Simulation summary

With DFT-r2SCAN, we obtain for Li substituting for Ag (13-fold site) in TiAg2Cu3Al4 (space group Cm) (1 in 6) a substitution energy of -0.36 eV.
With DFT (LDA), we obtain for an Y-on-Sc substitution in Mg₂ScBiO₆ (space group R3, No. 146) (1 of 7 replaced) (remark: doubtful: it includes the strain energy of another functional's geometry) a substitution energy of 0.10 eV.
Calculations on an Al-on-Sn substitution in Sn₃PtS₇Te (space group R3m, No. 160) (1 of 6 replaced) with r2SCAN+D3(BJ) yield a substitution energy of -1.00 eV.
With rev-vdW-DF2, we obtain for a Sn-on-Nb substitution in Nb₃Te₄ (space group P6₃/m, No. 176) (1 of 12 replaced) (remark: doubtful: it includes the strain energy of another functional's geometry) a substitution energy of 2.13 eV.
With rVV10, we obtain for a Ta-on-Zr substitution in ZrGeSSe₃ (space group Cmc2₁, No. 36) (1 of 6 replaced) (remark: doubtful) a substitution energy of 2.31 eV.
With HSE06+D3(BJ), we obtain for As substituting for S (site 6 of 6) in Mo3ReS6Te2 (space group P1) (1 in 12) (remark: doubtful: it includes the strain energy of another functional's geometry) a substitution energy of 0.71 eV.
With DFT-HSE06, we obtain for a P-on-Si substitution in SiGe (space group P4₁22, No. 91) (1 of 32 replaced) (remark: doubtful) a substitution energy of 0.51 eV.
With DFT-PBEsol, we obtain for Zn substituting for Pt in Rh7Pt (space group Fm-3m) (1 in 4) a substitution energy of -0.25 eV.
Calculations on an I-on-Se substitution (site 1 of 2) in Pb₄SSe₃ (space group Cmmm, No. 65) (1 of 12 replaced) with MACE-MPA-0 (machine-learned potential) yield a substitution energy of 0.31 eV.
Calculations on a Zr-on-Ta substitution in TaW₄Mo (space group P2₁/m, No. 11) (1 of 4 replaced) with MACE-MPA-0 (machine-learned potential) yield a substitution energy of 0.60 eV.
With MACE-MPA-0 (machine-learned potential), we obtain for a Ni-on-Si substitution in HP3-SiS₂ (1 of 8 replaced) a substitution energy of 3.13 eV.
With N12, we obtain for Sn substituting for Al in Pt2Al (space group Pnma) (1 in 8) a substitution energy of 1.29 eV.
Calculations on a Ru-on-Pt substitution in L12 Fe₃Pt (1 of 8 replaced) with DFT-HSE06 (remark: doubtful: the cells may be in different spin or electronic states, so their differences needn't come from the stated change) yield a substitution energy of 0.46 eV.
With AM05, we obtain for a Sb-on-Se substitution (next to 2 Cd, 1 Hg and 1 Zn) in Cd₃Hg₃Zn₂Se₈ (space group Cmm2, No. 35) (1 of 16 replaced) (remark: doubtful: it includes the strain energy of another functional's geometry) a substitution energy of 1.84 eV.
With PET-OMat-S (machine-learned potential), we obtain for a Cd-on-Pd substitution (13-fold site) in Pd₆Al₅ (space group C2/m, No. 12) (1 of 18 replaced) (remark: doubtful: a label or description may not fit the structure that was computed) a substitution energy of 1.03 eV.
Calculations on a Se-on-P substitution in CuPS (space group Pnma, No. 62) (1 of 8 replaced) with DFT (LDA) (remark: doubtful: it includes the strain energy of another functional's geometry) yield a substitution energy of 1.03 eV.